Simulation summary

PBE0-D3(BJ)//ωB97X-D3(BJ) run on the gas-phase dissociative electron attachment e⁻ + 1-C4F8 → CF3CFCFCF2 + F⁻, parent molecule: octafluoro-1-butene (remark: not checked against measurements) finished: thermochemical threshold energy at 0 K = 1.07 eV
rev-vdW-DF2 run on CHNH* dissociation to HCN* + H* at the (0001) surface of ruthenium (remark: not checked against measurements) finished: reaction energy (each species adsorbed separately) = -0.05 eV
harmonic transition-state theory on optB88-vdW//rev-vdW-DF2 run on reaction Ru(acac)2(CO)2* → Ru(acac)(CO)2* + acac* on Ru/Si-terminated CsCl-type RuSi(110), acac: acetylacetonate (remark: the same calculation in rev-vdW-DF2 missed its lab check on barriers; DFT didn't follow the whole path) finished: log10 of the forward rate constant in s⁻¹ (200 °C) = 4.7, log10 of the forward rate constant in s⁻¹ (300 °C) = 6.1, log10 of the forward rate constant in s⁻¹ (400 °C) = 7.1, log10 of the backward rate constant in s⁻¹ (300 °C, per site at unit coverages) = -7.4, log10 of the reaction probability per collision from the gas (300 °C) = -5.6
r2SCAN run on glassy InGaZnO4, O atom (bonded to 2 Ga and 1 Zn; 3.03 Å from the defect) at an O vacancy (charge 0; the missing O was bonded to 1 Ga and 2 Zn; nearest metals Zn at 1.6 Å, Ga at 1.7 Å, Zn at 1.8 Å, Zn at 2.7 Å and Zn at 3.3 Å) (remark: such values missed their lab check; a learned potential made the glass) finished: quadrupole coupling C_Q of ¹⁷O = 4.76 MHz, field-gradient asymmetry η = 0.37
scalar-relativistic r²SCAN run on single gas-phase pair of neutral Cr and Re atoms, lowest state identified, negative values mean the rhenium end is negative finished: dipole moment (0.3 Å apart) = 0.04 D, dipole moment (0.35 Å apart) = 0.98 D, dipole moment (0.4 Å apart) = -1.40 D, dipole moment (0.45 Å apart) = 0.80 D, dipole moment (0.5 Å apart) = 1.05 D, dipole moment (0.6 Å apart) = -0.05 D
DD-RSH-CAM run on α-quartz SiO2 [P3221, No. 154], Se_O center finished: emission width at 300 K (electron capture at charge +1) = 0.75 eV
HSE06 on r²SCAN geometries run on amorphous In-Ga-O with In:Ga = 2:1, O atom (bonded to 2 In and 1 Ga at 1.83 to 2.30 Å), sample 1, generated by quenching, no defect introduced (remark: such values missed their lab check; a learned potential made the glass) finished: quadrupole coupling C_Q of ¹⁷O = 5.46 MHz
r²SCAN+rVV10 run on free-standing ZrO2(111) (cubic P-43m parent phase, thickness of 4 cation layers), bare surfaces, constrained to its original symmetry (remark: not checked against measurements; keeps its phase only while its symmetry is held) finished: surface stress along the cell's 7.22 Å edge (positive if tensile) = 5.24 N/m, surface stress perpendicular to the cell's 7.22 Å edge (positive if tensile) = 5.24 N/m, magnitude of the shear surface stress along the cell's 7.22 Å edge = 0.00 N/m
LDA run on Ca-doped monoclinic Hf0.5Zr0.5O2 (P21/c) with Ca on 6.25% of cation sites and charge-compensating vacancies on 3.12% of O sites, in-plane cell vectors of the polar phase's (001) plane scaled by +2% biaxial strain, own orientation of lowest energy, one special quasi-random Hf15Zr15Ca2O62 cell (remark: not checked against measurements) finished: mean static permittivity (at fixed strain) = 17.8, static permittivity normal to the film (at fixed strain, with its long axis in the film's plane and its twofold axis in the film's plane) = 19.9, mean optical permittivity = 4.97, lowest principal static permittivity (at fixed strain) = 15.1, middle principal static permittivity (at fixed strain) = 18.2, highest principal static permittivity (at fixed strain) = 19.9
rev-vdW-DF2//r²SCAN+rVV10 run on AlN(0001) with a mixed 3:1 NH2:NH3 termination, one group on every top Al atom, reaction N-H* + Ru(EtCp)2 → N-Ru(EtCp)* + EtCpH (Ru(EtCp)2 = bis(ethylcyclopentadienyl)ruthenium), A = 1.00 nm² per cell (remark: r2SCAN+rVV10 missed its lab check on barriers; a lower path may exist; the polar slab has an unscreened field) finished: transition-state energy (relative to the separated reactants) = 2.79 eV
r²SCAN+rVV10 run on amorphous HfO2 with 6.7 OH per nm², after adsorbing 0.8 HF per nm², 1.20 nm² cell (remark: a rebuilt layer, which a real surface needn't reach; from a provisional projection; one patch of a glass that a learned potential made) finished: mean ICOHP of the intact back bonds to O before the modification (surface Hf bonded to 1 F of the added atoms) = -4.38 eV, mean ICOHP of the intact back bonds to O after the modification (surface Hf bonded to 1 F of the added atoms) = -4.27 eV
a collision-limit estimate on r²SCAN-D4//PBE0-D3(BJ) run on gas-phase reaction As(NHMe)3 → As(NHMe)2 + NHMe (remark: not checked against measurements) finished: log10 of an upper bound on the high-pressure rate constant in s⁻¹ (200 °C) = -7.5, log10 of an upper bound on the high-pressure rate constant in s⁻¹ (300 °C) = -2.7, log10 of an upper bound on the high-pressure rate constant in s⁻¹ (400 °C) = 0.6
rev-vdW-DF2 with spin-orbit coupling run on three-layer MoSe2/WSe2/WSe2 vdW heterostack with MoSe2 at the bottom and stacking order AbA-BaB-AbA, site order bottom to top, uppercase = anion, coherently strained layers (remark: not checked against measurements) finished: calculated band gap = 0.96 eV
one-shot HSE06 on r²SCAN+rVV10 orbitals and geometries run on M-phase (P21/c) Hf0.5Zr0.5O2 (010) film with 6 layers of metal ions and vacuum on both sides, hafnium planes alternating with zirconium planes, each surface having 1 oxygen atom(s) per 27 Å² cell replaced with 2 chlorine atoms apiece (remark: not checked against measurements) finished: surface energy (mean of both faces, relative to the crystal and free HCl and H2O at 0 K) = 1.08 J/m², energy relative to the bulk monoclinic (P21/c) phase and free HCl and H2O at 0 K = 297.5 meV per cation, energy change from the bare film (per O replaced by 2 Cl, taking up HCl and giving off H2O, negative if favorable) = -0.463 eV, change in ionisation energy from the bare film (from the bulk band edge, mean of both faces) = 0.20 eV
r²SCAN with semicore states run on amorphous InGaZnO_x (In/Ga/Zn molar ratio 5/1/3), O atom (bonded to 3 In at 2.06 to 2.18 Å), sample 3, generated by quenching, no defect introduced (remark: such values missed their lab check; a learned potential made the glass) finished: quadrupole coupling C_Q of ¹⁷O = 4.85 MHz
r²SCAN+rVV10 run on In2O3 with an amorphous structure, reaction In-O + HF → In-F + H-O of one molecule with one In-O bond, a single bond of length 2.24 Å selected for low TS energy, target In bound to 5 O, departing O bound to 4 In at 97°, 101° and 135° from the bond (remark: this method missed its lab check on reaction energies; a learned potential made the glass; other bonds change too; the search is unsure in glasses with a metal; the molecule falls apart with no barrier) finished: reaction energy (from the free gas and the empty glass, negative if favourable) = -0.79 eV
ωB97M-V//ωB97X-D3(BJ) run on dissociative ionization of gaseous SiH(SH) into Si(SH) + H⁺ + 2 e⁻ by electron impact (remark: not checked against measurements) finished: thermochemical threshold energy at 0 K = 16.68 eV
r²SCAN on a learned potential's geometries run on an extra H atom in amorphous Ti37Al27C36, mean over cells (remark: a learned potential made the glass; too high, as those sites weren't relaxed in DFT) finished: median energy of its other sites above the most stable = 1.20 eV
RPBE run on Ti vacancy on Al/Ti-terminated D022 Al3Ti(112), ideal, unreconstructed surface (remark: not checked against measurements; uses lower magnetic states in which it wasn't relaxed; this ideal face wouldn't be stable in equilibrium) finished: effective formation energy (against the bulk, stoichiometric crystal at 300 °C) = 0.03 eV
PBEsol ΔSCF on r²SCAN+rVV10 geometries run on pristine β-Si3N4(0001), Al atom (bonded to 3 N of the surface) of reacted AlCl3 (split into Al (on N) and 3 × Cl (on Si)), adsorbate coverage of 0.67 per nm² (remark: its lab check passed, but had no case like this; the surface is metastable, as it has a lower form; its calibration, in a metal, may not carry over; other products may be lower) finished: core-level Al 2p3/2 binding energy (from the vacuum level of the adsorbate-free surface, calibrated to one measured line) = 80.48 eV
rev-vdW-DF2 run on reaction Mo(PhEt)* → Mo(cyclo[C(CHCH3)CHCHCHCHCH])* + H* on Mo(111), PhEt: ethylbenzene (remark: this method missed its lab check) finished: activation barrier from the adsorbed reactant = 0.47 eV
HSE06 run on V_O + H near the interface of a-HfO2 on a-InGaZn4O7, 2.7 Å into the a-InGaZn4O7 from interface 1 (remark: one site in one model; includes a wider rearrangement of the stack; a lower structure may be missing; the passivant doesn't stay bonded at the defect; not checked against measurements) finished: binding energy (positive if bound) relative to interstitial H 5.8 Å into the amorphous InGaZn4O7 (Fermi level at the VBM of amorphous InGaZn4O7) = 0.31 eV, binding energy (positive if bound) relative to interstitial H 5.8 Å into the amorphous InGaZn4O7 (Fermi level at the CBM of amorphous InGaZn4O7) = 0.31 eV
r²SCAN+rVV10 run on one Ir atom adsorbed on 6% biaxially tensile-strained free-standing monolayer h-BN with a single B vacancy (remark: this method missed its lab check) finished: binding energy (at its deepest site, against the free atom, positive if bound) = 9.49 eV, energy relative to the free atom (at the transition state for passing through) = -8.71 eV, energy relative to bulk Ir (at its deepest site) = -1.90 eV, energy relative to bulk Ir (at the transition state for passing through) = -1.13 eV, energy relative to an adatom on the pristine sheet (at its deepest site) = -7.97 eV, energy relative to an adatom on the pristine sheet (at the transition state for passing through) = -7.20 eV
rev-vdW-DF2 run on solid Y(C9H19N2)(C5Me5)2 (C9H19N2 has SMILES CCC(=NC(C)C)[N-]C(C)C), molecular crystal, sp. gr. P21/c, Z(primitive) = 4 finished: density = 1.236 g/cm³, lattice constant along the unique axis = 25.818 Å